{"compound": "rhombohedral Li3Pa3HfSe8", "space_group": "R-3m", "method": "hybrid DFT (HSE06)", "theoretical least direct gap [eV]": 0.29}
{"compound": "tetragonal Sc4MgPd3", "space_group": "P4/mmm", "method": "DFT (r2SCAN)", "colour CIELAB (L*)": 68, "colour CIELAB (a*)": 4, "colour CIELAB (b*)": 5, "colour CIELAB (C*)": 7}
{"compound": "tetragonal La4YTe5", "space_group": "I4/m", "method": "r2SCAN+rVV10", "volume [Å³ per atom]": 32.7}
{"compound": "monoclinic K3SiS3", "space_group": "C2/m", "method": "r2SCAN+rVV10", "distance to the next valence band [eV]": 0.24}